First-principles data

We ran DFT-HSE06 on oxygen vacancy with incorporated nitrogen near the interface between amorphous Al₂O₃ and the amorphous SiO₂ beneath it (1.2 Å into the a-Al₂O₃ from interface 1) (remark: one site in one model; a nearby site is lower; a lower state of another sort isn't counted; includes a wider rearrangement of the stack; a lower structure may be missing; not checked against measurements) and found that its E_b(N) at constant q = +2 (vs. free N atom, E_b > 0 means bound) is 2.65 eV, its E_b(N) at E_F = E_V of a-Al₂O₃ (vs. free N atom, E_b > 0 means bound) is 2.65 eV and its binding energy with respect to atomic N (positive = exothermic binding) at E_F = E_V + E_g/2 of amorphous Al₂O₃ is 4.86 eV.
We ran DFT-r2SCAN on oxygen vacancy with incorporated nitrogen near the interface between amorphous HfO₂ and the amorphous InGa₃Zn₂O₈ beneath it (0.1 Å into the a-HfO₂ from interface 2) (remark: one site in one model; includes a wider rearrangement of the stack; not checked against measurements) and found that its E_b(N) at constant q = +1 (vs. free N atom, E_b > 0 means bound) is 4.18 eV.